compound, space group, case, functional, calculated maximum gap around the Fermi energy [eV], calculated energy gap between occupied and unoccupied states [eV]
tetragonal beryllium cadmium telluride BeCd4Te5, I-4, "Zn replacing Cd (ZnCd), sublattice concentration 1/12", DD-RSH-CAM, 2.246, 2.246
BaIn2S2Se2, Cccm, "neutral Se vacancy, 28-atom cell", TASK, 1.577, 1.577